Simulation summary

Within rev-vdW-DF2, Mo(N(CH3)2)4 adsorbed on Mo(321) precovered with 3.0 N(CH3)2 per nm² (1.67 nm² cell) is found to have a shortest adsorbate-surface Mo-Mo bond length of 2.55 Å, a smallest bond length between N of the adsorbate and Mo of the surface of 2.14 Å, a smallest bond length between H of the adsorbate and Mo of the surface of 2.15 Å, a max. Mo-N bond length (adsorbate) of 2.23 Å, a max. C-N bond length (adsorbate) of 1.48 Å and a r(Mo–C) within the adsorbate of 2.48 Å.